Formula; Space group; Case; Method; Remark; Result; lab value
MnSnF6; R-3; (10-14) surface, ending in F over F; r2SCAN+U; -; specific surface energy 0.69 J m⁻²; -
cubic In3S4; Fd-3m, no. 227; (100)-oriented surface, top layer 2 S, then 2 In; r2SCAN; -; workfunction 4.55 eV; -
beta-BeO; -; (100)-oriented surface, top layer BeO, then BeO, from the bulk band edges; r2SCAN; -; CBM depth below vacuum -0.61 eV; BeO (P63mc): electron affinity = 1.5 eV
monoclinic Zn3Te2Se; Cc, no. 9; Te-on-Zn antisite, Wyckoff site 4a, (x, y, z) = (0.03, 0.42, 0.02), atomic chemical potentials minimizing the defect formation energy; r2SCAN+rVV10 with HSE06 band edges; -; "E_form at the VBM (q = +2) 1.28 eV; E_form at the VBM (q = +1) 1.47 eV; E_form at the VBM (q = 0) 2.23 eV; E_form at the VBM (q = -1) 3.55 eV; E_form at the VBM (q = -2) 5.21 eV"; -
monoclinic SrSeO3; P21/c, no. 14; Y substitutional on Sr, Δμ at the growth limit of lowest defect ΔH_f; r2SCAN+rVV10 with HSE06 band edges; -; formation energy ΔE_f with the Fermi level at the center of the bandgap 1.50 eV; -
monoclinic Ti2Ir2BiAs; Pm, no. 6; H interstitial defect; HSE06; -; "(−/+) level relative to the valence band maximum 1.02 eV; (−/+) level's depth below the conduction band minimum 0.22 eV"; -
monoclinic HfO2; P21/c, no. 14; H interstitial defect; r2SCAN; -; (−/+) level relative to the valence band maximum 3.25 eV; -
4H-SnS2; P63mc, no. 186; Sb substitutional on Sn; HSE06; -; "(0/+) level relative to the valence band maximum 1.47 eV; (0/+) level's depth below the conduction band minimum 0.68 eV; (−/0) level relative to the valence band maximum 1.86 eV; (−/0) level's depth below the conduction band minimum 0.29 eV"; -
trigonal Y2O2(CN2); P-3m1, no. 164; (01-11)-oriented surface, top layer O, then N; r2SCAN; -; specific surface energy 0.77 J m⁻²; -
orthorhombic Cu7Ag; Cmmm, no. 65; (010)-oriented surface, top layer half a layer of CuAg, then 2 Cu; r2SCAN; -; "Ag surface-atom displacement along the outward normal, referenced to the slab center 0.03 angstrom; Cu surface-atom displacement along the outward normal, referenced to the slab center -0.25 angstrom"; -
MoNbC; P-31m, no. 162; random solid solution; r2SCAN; -; average volume per atom 13.2 Å³/atom; -
rhombohedral LaInPO; R-3m, no. 166; (01-15)-oriented surface, top layer O, then In; r2SCAN; -; O surface-atom displacement along the outward normal, referenced to the slab center -0.24 angstrom; -
diamond-cubic Ge; Fd-3m; vacancy of Ge next to interstitial H; HSE06; -; "defect magnetic moment μ in the q = 0 state 1 Bohr magnetons; defect magnetic moment μ in the q = -2 state 1 Bohr magnetons; defect magnetic moment μ in the q = -3 state 0 Bohr magnetons"; -
TbFe3(BO3)4; R32; (10-11) surface, ending in O over O and B, from the bulk band edges; HSE06; 4f levels left out; ionization potential (IP) 8.10 eV; -
orthorhombic V2FeGe; Ama2, no. 40; (011)-oriented surface, top layer Fe, then V2Ge and, on the other side, top layer VFeGe, then V; r2SCAN; -; "surface energy γ̄ (mean of top and bottom surfaces) 2.09 J m⁻²; average isotropic surface stress (positive = tensile) 1.5 N/m"; -
zinc-blende SiGe; F-43m, no. 216; defect pair of a P substitutional on Ge and a Sb substitutional on Si, ordered alloy structure; HSE06; -; "binding energy (> 0 is attractive) for P_Ge^{•} + Sb_Si^{•} + e⁻ -> (P_Ge-Sb_Si)^{•} -0.01 eV; binding energy (> 0 is attractive) for P_Ge^{•} + Sb_Si^{•} + 2 e⁻ -> (P_Ge-Sb_Si)^{×} 0.48 eV"; -